Compound & System & Theory & Remark & Result \\
\hline
interstitial Zn near the interface of amorphous SiO2 on amorphous InGaZnO4 (model 2) & 3.9 Å into the amorphous SiO2 from interface 2, bonded to 3 O at charge +2, unbonded at charge 0 & DFT (r2SCAN) & one site in one model; one charge is only metastable; a lower electronic state wasn't relaxed; not converged with the cell's size; its depth differs with its charge; the same calculation in HSE06 missed its lab check & +2/0 CTL referenced to the VBM of amorphous InGaZnO$_{4}$ 2.77 eV \\
C_O-H complex near the a-Al$_{2}$O$_{3}$/a-InGaZnO$_{4}$ interface & 6.9 angstroms inside the InGaZnO$_{4}$ (amorphous) from interface 1 & HISS & one site in one model; one charge is only metastable; includes a wider rearrangement of the stack; an unsure charge correction; its depth differs with its charge; the same calculation in HSE06 missed its lab check & +5/+4 CTL referenced to the VBM of amorphous InGaZnO$_{4}$ 5.66 eV \\
O vacancy with added H near the amorphous HfO$_{2}$/amorphous InGaZnO$_{4}$ interface & 2.0 angstroms inside the InGaZnO$_{4}$ (amorphous) from interface 2 & HISS & one site in one model; one charge is only metastable; the glass itself may hold the carrier; the passivant doesn't stay bonded at the defect; includes a wider rearrangement of the stack; its depth differs with its charge; the same calculation in HSE06 missed its lab check & +3/+2 CTL referenced to the VBM of amorphous InGaZnO$_{4}$ 4.09 eV \\